{"formula": "cubic Cu4LiNb", "sg": "F-43m", "case": "with the lattice vectors of NbPdCu4", "xc": "MS1", "electronic DOS in a window of about ±0.2 eV centered on the Fermi energy [states/eV per atom]": 0.620}
{"formula": "trigonal Al3CuNiPt", "sg": "P3m1", "case": "uniaxial strain ε = +1.2% along [1-100]", "xc": "r2SCAN+rVV10", "V/N [Å3/atom]": 13.0}